First-principles data

Y2Hg9Ge4F24 in P-3; r2SCAN+D4; cell volume per atom: 16.5 Å³/atom
Cs4FeSbO6 in Amm2, no. 38; r2SCAN+U; cell volume per atom: 20.6 Å³/atom